Task: estimate the r2SCAN result for orthorhombic AlRaH5 [Pna2_1].
Answer: electron band mass 0.65 m_0

Task: estimate the r2SCAN+rVV10 result for orthorhombic MgSb [Pbca].
Answer: electron band mass 0.34 m_0

Task: estimate the r2SCAN result for rhombohedral Na2HF [R-3m].
Answer: electron band mass 0.55 m_0

Q: What does r2SCAN+rVV10 give for triclinic C15H18O4S [P-1]?
A: The electron band mass is 26.00 m_0.